First-principles data

IrMnSn (F-43m) | PBE0 (remark: in its own antiferromagnetic order) | magnetic moment per atom: 0.00 Bohr magnetons per atom